DFT results

We ran ωB97X-D3(BJ) on gaseous Hf(OMe)4(AsH3) (name: (arsine)tetramethoxohafnium) and found that its largest O-Hf-O angle is 116 degrees.